crystal & symmetry & functional & magnitude of the Mg quadrupole coupling constant [MHz] & highest Mg NQR frequency [MHz] & EFG tensor eigenvalue Vzz for In [×10²¹ V/m²] & EFG asymmetry (In) & magnitude of the In quadrupole coupling constant [MHz] & highest In NQR frequency [MHz] \\
\hline
AlBaIn2Mg & I-4m2, #119 & DFT (r2SCAN) & 5.80 & 1.74 & -3.12 & 0.31 & 58.2 & 9.63 \\